- F2 Fe2 O1 Se2 Sr2 [I4/mmm]: PBEsol volume 16.6 Å³/atom
- TiPt3Cu2 [P2/m]: PBEsol volume 13.7 Å³/atom
- K1 P2 Rh2 (1 0 1) surface [I4/mmm], 7.4-Å-thick slab: vdW-DF-cx near-Fermi-level density of states (DOS, window half-width ≈ 0.2 eV) 0.707 states/eV per atom
- Ti4IrAu [P4/mmm], (110) surface, 6.4 Å film: LDA work function Φ 3.68 eV